Computed values

crystal  space group  case  method  calculated band gap E$_{g}$ [eV]  experiment
InMn$_{3}$N  Pm$\bar{3}$m  -  HSE06 hybrid DFT  0.0  -
chalcopyrite AlAgSe$_{2}$  -  +3% equibiaxial strain in (110)  HSE06@PBE  2.0  unstrained AlAgSe2 (chalcopyrite, I-42d): band gap = 2.55 eV